{"compound": "Sc3ZrAl8", "space_group": "P3m1", "method": "r²SCAN", "maximum ρλ over the transport axes [×10⁻¹⁶ Ω m²]": 31.0}
{"compound": "BaRh2In", "space_group": "P63/mmc", "method": "r²SCAN", "maximum ρλ over the transport axes [×10⁻¹⁶ Ω m²]": 54.7}
{"compound": "La3P2O", "space_group": "Pnma", "method": "r²SCAN", "maximum ρλ over the transport axes [×10⁻¹⁶ Ω m²]": 68.0}
{"compound": "Pb2Sn3Se6", "space_group": "C2/m", "method": "r2SCAN+rVV10", "maximum ρλ over the transport axes [×10⁻¹⁶ Ω m²]": 200}
{"compound": "La3Si5", "space_group": "Cmcm", "method": "r²SCAN", "maximum ρλ over the transport axes [×10⁻¹⁶ Ω m²]": 31.0}
{"compound": "Ni2S", "space_group": "Cmc21", "method": "r²SCAN", "maximum ρλ over the transport axes [×10⁻¹⁶ Ω m²]": 23.1}
{"compound": "Sr3Zn3In2", "space_group": "Cmcm", "method": "r²SCAN", "maximum ρλ over the transport axes [×10⁻¹⁶ Ω m²]": 41.9}
{"compound": "Zr2CrFe3", "space_group": "P63/mmc", "method": "r²SCAN", "maximum ρλ over the transport axes [×10⁻¹⁶ Ω m²]": 33.1}
{"compound": "TiMn2Pt3", "space_group": "Cmmm", "method": "r²SCAN", "maximum ρλ over the transport axes [×10⁻¹⁶ Ω m²]": 20.5, "transport spin polarization [%]": -4}
{"compound": "Y2Sc2O", "space_group": "P4/mmm", "method": "r²SCAN", "maximum ρλ over the transport axes [×10⁻¹⁶ Ω m²]": 15.2}
{"compound": "BaPt2Ga2", "space_group": "P21/c", "method": "r²SCAN", "maximum ρλ over the transport axes [×10⁻¹⁶ Ω m²]": 51.7}
{"compound": "La2Pt4ZnGe3", "space_group": "P-4m2", "method": "r²SCAN", "maximum ρλ over the transport axes [×10⁻¹⁶ Ω m²]": 45.6}